Calculated properties

With rVV10, we obtain for Ga4Te3Se (#156) (at 1.5 GPa) (remark: without LO-TO splitting) a highest optical phonon frequency at Γ of 279 cm^-1.